Computed values

PBE run on Hf2TiCrN4 [P2/m], biaxially strained by +3% in the (100) plane finished: mean atomic volume = 10.9 Å³/atom
PET-MAD-S 1.6 (machine-learned potential) run on Sn2Pb5Si [P3m1] finished: mean atomic volume = 37.1 Å³/atom
PET-MAD-S 1.6 (machine-learned potential) run on Ti2SiGe3 [P3m1] (remark: doubtful: it relaxed to a cell whose proportions differ from the given one's by over 8%) finished: mean atomic volume = 23.2 Å³/atom
MACE-MPA-0+D3(BJ) (machine-learned potential) run on Ga3ScO6 [R32] finished: formation enthalpy = -2.47 eV per atom
MACE-MPA-0 (machine-learned potential) run on Mg2HgZnO4 [I4mm] finished: formation enthalpy = -1.75 eV per atom
PBEsol run on NaCO2 [P21/c] (remark: doubtful) finished: hole effective mass (harmonic mean over directions) = 5.637 m₀
r2SCAN run on K3InCl6 [Fm-3m] finished: CBM effective mass = 0.52 m₀
r2SCAN run on NiTe, sheet, biaxially strained in plane by +1.2% finished: density of states within about 0.2 eV of the Fermi energy = 0.821 states/eV per atom, average in-plane stress σ_2D (+ tensile, − compressive) = 0.531 N/m
r2SCAN run on GeSi9C2 [P3m1], biaxially strained by +1.5% in the (0001) plane finished: density of states within about 0.4 eV of the Fermi energy = 0.062 states/eV per atom
PET-OMat-S (machine-learned potential) run on HfWV2O8 [P2] finished: mean atomic volume = 13.0 Å³/atom
rev-vdW-DF2 run on B2NAs [P-6m2] finished: computed minimum direct energy gap = 0.525 eV
LDA run on Ga4Te2SeS [P3m1] (remark: without LO-TO splitting) finished: top zone-centre optical mode = 303 cm-1